Calculated properties

According to DFT (PBE), a neutral Cr-on-Si antisite in CrSi2 (I4/mmm) (27-atom cell, Cr-rich) has a formation energy E$_f$ of 1.55 eV.